hydroxylated α-cristobalite SiO2(101) (single silanols, 4.9 OH/nm²), band of the antisymmetric C-H stretch of CH2 bonded to C and N (2 modes per cell) at the reacting site after the step O-SiMe3* + SiH2(NEt2)2 → O-SiH2(NEt2)* + SiMe3(NEt2) (earlier: SiMe3(NMe2) binds at O-H and loses NMe2 as HNMe2), cell covering 1.6 square nanometres
functional: r2SCAN+rVV10
remark: the product may have lower forms
mean length of the stretching bonds: 1.095 Å
Cartesian force constant between the bond's two atoms (along the bond): 29.3 eV/Å²